hafnium iron nickel silicide (Hf₃Fe₂Ni₂Si₄) (Imm2) by r2SCAN meta-GGA -> mean atomic volume 14.1 Å³/atom
Be₄CMgN₂ (R-3m) by r2SCAN meta-GGA -> mean atomic volume 7.3 Å³/atom